Formula	Case	Theory	Remark	log10 of the ZPE-corrected forward rate constant in s⁻¹ at 125 °C	log10 of the ZPE-corrected forward rate constant in s⁻¹ at 400 °C
V_O defect in the interface region of a-SiO2 on a-InGaZnO4, interface model 2	0.5 Å into the amorphous SiO2 from interface 2, total charge +1, reaction: H in the O vacancy → the vacancy + H on a nearby anion	HSE06 + transition-state theory with a kT/h prefactor	one path at one site in one model; not checked against measurements	-20.8	-6.8